Computed values

crystal & space group & system & method & computed band gap [eV] \\
\hline
PdNiCu & I4mm & (110) surface, 3.7 Å film & PBEsol & 0.0 \\
CuAg5Au6 & Immm, no. 71 & (001) surface plane, 6.1 Å film & r²SCAN & 0.0 \\
La2GdO3 & P-3m1, no. 164 & - & PBEsol & 0.0 \\
Pt2MoSi2Ge & Pmc21, no. 26 & - & PBEsol & 0.0 \\